Within r2SCAN meta-GGA, Fe7Ni5 (Cmmm, no. 65) is found to have a shear modulus G of 64 GPa and a Young's modulus E of 171 GPa.
Within r2SCAN meta-GGA, FeAl5 (I4/mcm) is found to have a shear modulus G of 54 GPa and a Young's modulus E of 136 GPa.
TaTe4 (P4/mcc, no. 124) was studied in r²SCAN+rVV10, where its shear modulus G equals 24.5 GPa and its Young's modulus E equals 62 GPa.
Within r2SCAN meta-GGA, Cu2AlBSe4 (I-4, no. 82) is found to have a shear modulus G of 40 GPa and a Young's modulus E of 104 GPa.
Within r2SCAN meta-GGA, BaTaO3 (P6_3/mmc, no. 194) is found to have a shear modulus G of 63 GPa and a Young's modulus E of 164 GPa.
Li4BaAs2 (R-3m) was studied in r²SCAN+rVV10, where its shear modulus G equals 31 GPa and its Young's modulus E equals 74 GPa.
TiP (I4_1md, no. 109) (non-spin-polarized) was studied in r2SCAN meta-GGA, where its shear modulus G equals 63.9 GPa and its Young's modulus E equals 167 GPa.
Within r2SCAN meta-GGA, BaCo5P3 (Cmcm, no. 63) is found to have a shear modulus G of 88 GPa and a Young's modulus E of 221 GPa.
Mn3Fe (Pmmm, no. 47) was studied in r2SCAN meta-GGA, where its shear modulus G equals 55 GPa and its Young's modulus E equals 136 GPa.
SrCaMgP2 (Cmc2_1, no. 36) was studied in r²SCAN+rVV10, where its shear modulus G equals 34 GPa and its Young's modulus E equals 84 GPa.
Within r2SCAN meta-GGA, Pd3In7 (Im-3m) is found to have a shear modulus G of 43 GPa and a Young's modulus E of 111 GPa.
CaTiTeO6 (P312) was studied in r2SCAN meta-GGA, where its shear modulus G equals 54 GPa and its Young's modulus E equals 139 GPa.
Within r²SCAN+U, RbNa2FeO3 (Pnma, no. 62) is found to have a shear modulus G of 33 GPa and a Young's modulus E of 83 GPa.
CuMn2(PO4)2 (P-1, no. 2) was studied in r²SCAN+U, where its shear modulus G equals 35 GPa and its Young's modulus E equals 94 GPa.
Within r2SCAN meta-GGA, Fe2Ni3 (P4/mmm, no. 123) is found to have a shear modulus G of 95 GPa and a Young's modulus E of 246 GPa.
Within DFT (PBEsol), YMnO3 (P6_3cm, no. 185) is found to have a shear modulus G of 74 GPa and a Young's modulus E of 192 GPa.